DFT results

Rh20As3P8 (P4/mmm) | DFT-r2SCAN | mean surface energy of the equilibrium shape 0.65 J/m² | share of the equilibrium shape on its main form of face 75 % | flatness of the equilibrium shape 5.64 | elongation of the equilibrium shape 1 | sphericity of the equilibrium shape 0.58 | formation energy of a 5 nm particle -0.619 eV per atom
cobalt nickel zinc germanide (CoNi₄Zn₄Ge₂) (Immm), slab: large | RPBE (remark: relaxed again to a volume 12% larger than its try's) | adsorption energy of COOH by RPBE -0.85 eV | adsorption energy of HCOO by RPBE -1.28 eV | adsorption energy of COOH less that of HCOO by RPBE 0.43 eV
Ga₂Ge₂AsTe (P3̄m1), neutral Ge vacancy (VGe), germanium-rich environment | DFT-r2SCAN | formation energy 2.5 eV
(101̄2)-oriented D88 Zr₅Si₃ surface | DFT-r2SCAN | work function 3.8 eV